Q: What does r2SCAN give for antiperovskite Mn₃RhN?
A: The heat of formation is -0.5 eV/atom.

Task: estimate the r2SCAN result for La₃HgO₂ in #12.
Answer: heat of formation -2.2 eV/atom

Q: What does optB86b-vdW give for Sn₄SbTe₃ in #166?
A: The heat of formation is -0.2 eV/atom.

Q: What does PBEsol give for In₄Bi₃As in #215?
A: The heat of formation is 0.0 eV/atom.

Task: estimate the r2SCAN result for La3NiSi3 in Imm2.
Answer: heat of formation -0.8 eV/atom

Task: estimate the r2SCAN result for NbV₂O₇ in #205.
Answer: heat of formation -2.7 eV/atom

Q: What does HSEsol give for Ga₂Te₅ in #87?
A: The heat of formation is -0.3 eV/atom.

Task: estimate the r2SCAN result for TbPdCu4 in F-43m.
Answer: heat of formation -0.4 eV/atom

Task: estimate the r2SCAN result for Y3Co3Ga8 in Immm.
Answer: heat of formation -0.5 eV/atom

Task: estimate the B3LYP result for Cd₄BeTe₅ in #82.
Answer: heat of formation -0.6 eV/atom

Task: estimate the r2SCAN result for ZrCoP in #62.
Answer: heat of formation -1.1 eV/atom

Task: estimate the r2SCAN result for Y₅Si₄ in #64.
Answer: heat of formation -0.8 eV/atom

Q: What does r2SCAN give for FeCo4 in I4/m?
A: The heat of formation is 0.0 eV/atom.

Q: What does r2SCAN+rVV10 give for Hf₃C₂O in #12?
A: The heat of formation is -1.7 eV/atom.

Q: What does r2SCAN give for ZrAsSe in #129?
A: The heat of formation is -1.2 eV/atom.

Task: estimate the vdW-DF-cx result for MgGeAs₂ in #122.
Answer: heat of formation -0.2 eV/atom

Q: What does r2SCAN give for Cs₂CuCrS₄ in #70?
A: The heat of formation is -1.0 eV/atom.

Task: estimate the r2SCAN result for Hf₄C₃ in #166.
Answer: heat of formation -1.0 eV/atom

Task: estimate the r2SCAN+rVV10 result for LiSr3Cd in Cmcm.
Answer: heat of formation -0.1 eV/atom

Q: What does r2SCAN give for ZnIn₂SeS₃ in #10?
A: The heat of formation is -0.8 eV/atom.

Q: What does HSE06+D3 give for AlSbO3 in R-3?
A: The heat of formation is -2.3 eV/atom.

Task: estimate the r2SCAN result for Ca₅GeSi₂ in #140.
Answer: heat of formation -0.6 eV/atom

Q: What does r2SCAN give for CuCd₃ in #136?
A: The heat of formation is 0.0 eV/atom.

Task: estimate the r2SCAN result for NiAl2 in Fm-3m.
Answer: heat of formation -0.5 eV/atom

Q: What does r2SCAN give for 1:2 ordered perovskite Ba₃MgNb₂O₉?
A: The heat of formation is -3.2 eV/atom.

Q: What does r2SCAN give for La6Rh3Pd in R3?
A: The heat of formation is -0.7 eV/atom.

Task: estimate the optB86b-vdW result for ZrTe₄ in #11.
Answer: heat of formation -0.6 eV/atom

Q: What does r2SCAN give for Ca₂AlSi₃ in #44?
A: The heat of formation is -0.4 eV/atom.

Q: What does r2SCAN give for HfBe₂ in #191?
A: The heat of formation is -0.2 eV/atom.

Q: What does r2SCAN give for Ba₃Ti₂O₇ in #42?
A: The heat of formation is -3.3 eV/atom.

Task: estimate the r2SCAN result for MnMo₂S₄ in #12.
Answer: heat of formation -0.9 eV/atom

Task: estimate the r2SCAN result for Lu₂Zr₂O₇ in #12.
Answer: heat of formation -3.7 eV/atom